* W7V2 (10-10) surface (No. 164), t_film = 11.4 Å: hybrid DFT (HSE06) mean density of states in a window of roughly ±0.2 eV centred on EF 0.463 states/eV per atom
* Ga6Au6NiCo2 (No. 146): hybrid DFT (HSE06) (remark: doubtful: it includes the strain energy of another functional's geometry) energy relative to the composition-weighted average of CoAu2Ga2 and NiAu2Ga2 in their P3m1 forms 167.9 meV per atom
* Al5Ti4 (110) surface (No. 139), t_film = 12.2 Å: EAM (force field) E_surf 1.30 J m-2
* Pt4Fe (110) surface (No. 87), t_film = 4.3 Å: DFT (PBEsol) mean density of states in a window of roughly ±0.2 eV centred on EF 1.568 states/eV per atom, spin polarization near the Fermi level -16.28 %, highest spin moment of any atom 3.184 μB
* Ir8V (No. 139): hybrid DFT (HSE06) mean density of states in a window of roughly ±0.2 eV centred on EF 0.670 states/eV per atom
* L12 Cu3Pd (No. 221), arsenic substituting for copper (As_Cu), doped with 16.7% arsenic: r2SCAN+D3(BJ) mean density of states in a window of roughly ±0.4 eV centred on EF 0.346 states/eV per atom
* La6SiGe2Se3 (No. 2), antimony substituting for germanium (Sb_Ge), on 1 of 6 sublattice sites: hybrid DFT (HSE06) (remark: doubtful: it includes the strain energy of another functional's geometry) substitution energy -1.24 eV
* Ga2In3As4Sb (No. 160), mercury substituting for gallium (Hg_Ga) (site 2 of 2), on 1 of 8 sublattice sites: hybrid DFT (HSE06) calculated electronic gap between occupied and empty levels 0.000 eV
* Mn2Ag2AlS6 (C2/m): DFT (PBEsol) heat of formation -0.56 eV per atom
* Ga3Pt4La2Si (No. 21): DFT (r2SCAN) mean density of states in a window of roughly ±0.4 eV centred on EF 0.484 states/eV per atom
* Y2Sc2GaN5 (R-3m), neutral Y vacancy, 30-atom cell: TM (remark: doubtful: the moment doesn't fit the electron count, so bands are partly filled on this k-mesh) M_tot per cell 1.864 μB, highest spin moment of any atom 0.239 μB
* SnPbSSe (No. 10), neutral tin-on-sulfur antisite defect (Sn_S), supercell size: 32 atoms, reference: pure elements: hybrid DFT (HSE06) (remark: doubtful: it includes the strain energy of another functional's geometry) formation energy E_f 2.23 eV
* Hf2TiSe2Te4, neutral Ti-on-Te antisite (next to 3 Hf) in a sheet, 27-atom cell: v2-sregTM mean density of states in a window of roughly ±0.4 eV centred on EF 0.572 states/eV per atom
* Cd2BeSeTe2 (No. 44): HSEsol calculated electronic band gap 1.60 eV
* Sn6Co4Ca (001) surface (No. 121), t_film = 13.9 Å: DFT (r2SCAN) ⟨dNN⟩ 2.578 Å, separation of the film's two opposite outermost atomic planes 13.51 Å, minimum distance between any two atoms 2.450 Å
* NbNaS6 (No. 9), neutral helium interstitial (He_i), supercell of 32 atoms: DFT (r2SCAN) calculated largest gap near EF 1.859 eV, calculated electronic gap between occupied and empty levels 1.859 eV
* Hf2Zn3 (Cmcm), (001) surface, 4.2 Å film: DFT-LDA calculated electronic band gap 0.00 eV
* TiHf2Ge2 (No. 127), neutral nitrogen interstitial (N_i), supercell size: 30 atoms, reference: pure elements: PET-MAD-S 1.6 (machine-learned potential) formation energy E_f -2.81 eV
* Ni2PdCo2 (001) surface (No. 139), t_film = 8.8 Å: PBEsol+DMFT largest long-lived d-shell local moment in the paramagnetic state 1.375 μB, maximum short-time (τ = 0) d-shell moment 1.777 μB, m*/m_band 4.248
* ZnAg4Ca5, film with its surfaces parallel to the (101) planes, t_film ≈ 7 Å, surface ∥ parent {510}_cubic, outermost Ag → Au: HISS+SOC mean density of states in a window of roughly ±0.2 eV centred on EF 0.444 states/eV per atom
* GaTi2C MAX phase (No. 194), platinum substituting for gallium (Pt_Ga), on 1 of 8 sublattice sites: r2SCAN+rVV10 substitution energy 0.20 eV
* InZn2Y2 (No. 127): hybrid DFT (HSE06) mean density of states in a window of roughly ±0.4 eV centred on EF 0.544 states/eV per atom
* GaIr6Ru (No. 123), neutral ruthenium vacancy (V_Ru), supercell size: 32 atoms, reference: pure elements: DFT (r2SCAN) formation energy E_f 2.72 eV
* Ag2Pd5La (100) surface (No. 139), t_film = 4.2 Å: hybrid DFT (HSE06) E_vac − EF 3.87 eV
* Ga5P2Sb3 (100) surface (No. 44), t_film = 8.3 Å: DFT (PBEsol) conduction band minimum below the vacuum level 4.07 eV
* Nb2BaLi2O7 (No. 139), neutral niobium-on-lithium antisite defect (Nb_Li), supercell of 24 atoms: DFT (PBEsol) average displacement of first-nearest-neighbor atoms away from the defect site -0.102 Å, maximum host-atom displacement 0.271 Å
* Nb4FeP (P4/mcc), Mo substituting for Nb, 1 in 16: hybrid DFT (HSE06) substitution energy 0.41 eV
* Hf3S2SeTe3 (No. 8), free-standing 2D crystal, number of layers: 1: rVV10 heat of formation -1.04 eV per atom
* HfFeMnSi2 (100) surface (No. 119), t_film = 3.7 Å: HLE17 magnetic moment 0.91 Bohr magnetons per atom
* ZrHf3C2 (No. 166), niobium substituting for hafnium (Nb_Hf), on 1 of 12 sublattice sites: DFT (r2SCAN) substitution energy 0.43 eV
* Rh2BiPS2 (P21): hybrid DFT (HSE06) theoretical density 8.193 g/cm3, ⟨dNN⟩ 2.330 Å, a 5.876 Å, cell length b 5.887 Å, lattice parameter c 5.980 Å, lattice angle β of the conventional cell 92.17 deg
* Cd4SeTe3 (No. 7), neutral cadmium-on-tellurium antisite defect (Cd_Te) (site 3 of 3), supercell size: 32 atoms, reference: pure elements: hybrid DFT (HSE06) (remark: doubtful: it includes the strain energy of another functional's geometry) formation energy E_f 3.38 eV